Computed values

When Ni_i in zinc-blende indium phosphide (F-43m, no. 216) (uncharged) is calculated with HSE06, the distance from Ni to P (the 3 nearest P) is 2.36 Å and the distance from Ni to In (the 3 nearest In) is 2.63 Å.